Calculated properties

[r2SCAN meta-GGA] Mg₀.₂₅Sc₀.₇₅B₂ (P6/mmm), random solid solution: formation energy = -0.72 eV/atom
[r²SCAN+rVV10] Ge0.625Rh0.375Se (Pnma), random alloy (remark: The cell didn't keep the structure that is given, since its atoms moved up to 0.9 Å from their sites, so its values are those of a distorted form): formation energy = -0.24 eV/atom
[r²SCAN+rVV10] As4 Cd1 Ge1 In2 (I4̄2m): formation energy = -0.24 eV/atom
[r²SCAN+rVV10] La₀.₀₄₂Bi₁.₉₅₈S₃ (Pnma), random solid solution: formation energy = -0.50 eV/atom
[r²SCAN+rVV10] Mo2 S3 Se1 (P3m1): formation energy = -0.93 eV/atom
[r²SCAN+rVV10] As₂Te₂.₆₆₇Se₀.₃₃₃ (C2/m), random solid solution: formation energy = -0.02 eV/atom
[r2SCAN meta-GGA] Cu2Sb-type MnFeAs: formation energy = -0.29 eV/atom
[r2SCAN meta-GGA] SrHf₀.₈₇₅Zr₀.₁₂₅O₃ (Pnma), random solid solution: formation energy = -3.64 eV/atom